Computed values

crystal; symmetry; method; computed direct band gap [eV]
Ge2O6SiZr; Amm2; DFT-r2SCAN; 3.462